Calculated properties

When Al<sub>4</sub>Y<sub>2</sub>Sr<sub>6</sub>O<sub>15</sub> (space group C2) is calculated with HSE06, the calculated band gap is 5.8 eV. We ran HSE06 on Sb<sub>2</sub>O<sub>8</sub>STe (space group P-1) and found that its calculated band gap is 4.7 eV. When Pd<sub>2</sub>Ti<sub>3</sub> (space group I4/mmm) (without spin polarization) is calculated with r2SCAN, the calculated band gap is 0.0 eV. We ran HSE06 on Pd<sub>2</sub>BaS<sub>4</sub> (space group P2<sub>1</sub>/m) and found that its calculated band gap is 1.8 eV.